Computed values

When the (110) face of RhMgSb (space group No. 216) (6.6 Å thick film) is calculated with DFT (PBEsol), the calculated VBM–CBM gap is 0.00 eV.
When the (11-20) face of Cu3Sr (space group No. 166) (6.2 Å thick film) is calculated with N12-SX, the calculated VBM–CBM gap is 0.00 eV.
When TiHfGe4 (space group No. 12) is calculated with hybrid DFT (HSE06), the calculated VBM–CBM gap is 0.00 eV.
We ran DFT (r2SCAN) on HgCd3Se4 (space group No. 26) and found that its calculated VBM–CBM gap is 0.64 eV.
When CoCuAu2In2 (space group C2/m) is calculated with vdW-DF-cx, the calculated VBM–CBM gap is 0.00 eV.
We ran r²SCAN+rVV10 on Al4NiRu4Ge (space group No. 8) and found that its calculated VBM–CBM gap is 0.00 eV.
We ran N12 on Y3Au5 (space group P-62m) and found that its calculated VBM–CBM gap is 0.00 eV.
We ran HSEsol on the (001) face of BiMnSe2Br (space group No. 62) (12.7 Å thick film) (remark: not the ground state) and found that its calculated VBM–CBM gap is 1.22 eV.
We ran SCAN on wurtzite-stannite SnHgAg2S4 and found that its calculated VBM–CBM gap is 0.26 eV. Measurements on it find a band gap of 1.32 eV (wurtzite-stannite).
We ran hybrid DFT (HSE06) on the (001) face of CuAgSb (space group No. 129) (12.6 Å thick film) and found that its calculated VBM–CBM gap is 0.00 eV.
When PbTi2N (space group No. 166) is calculated with hybrid DFT (HSE06), the calculated VBM–CBM gap is 0.00 eV.
We ran DFT (PBEsol) on the (100) face of NbTe4 (space group No. 124) (19.5 Å thick film) and found that its calculated VBM–CBM gap is 0.00 eV. As measured, bulk NbTe4 (P4/mcc) has a band gap of 0 eV (metallic, no gap).